formula, case, theory, remark, "EB(Ir 4f7/2) (EF = 0, calibrated to one experimental line) [eV]", XPS chemical shift of Ir 4f7/2 from the substrate component [eV], Ir 4f7/2 initial-state shift vs. the substrate line [eV], Ir 4f7/2 core-level shift from the substrate line (final-state part only) [eV]
bare (111)-oriented iridium surface, "surface Ir atom (bonded to 9 Ir, and to 2 C of the adsorbate; 0.2 Å above the adsorbate-free surface's top heavy atom) beside intact adsorbed CoCp2, at a coverage of 0.98/nm²", r²SCAN ΔSCF on r²SCAN+rVV10 geometries, "its lab check passed, but had no case like this; partly dissociated, with a bond stretched by over 18%; may be in another magnetic state", 60.67, -0.14, -0.32, 0.18